Computed values

compound & symmetry & case & method & result \\
\hline
Si4GeC3 & P-43m & N substituting for Ge, 25% N & PBE & lattice constant a 4.592 Å; mean distance from the doped site to its 4 nearest neighbours 1.939 Å; change in volume per atom -5.752 % \\
Pt3Al & I4/mcm & (101) surface, 8.9 Å film & PBEsol & work function 5.28 eV \\